First-principles data

[r2SCAN+rVV10] C₁₄H₁₀Co₂O₁₀ (No. 2): E_f = -0.48 eV per atom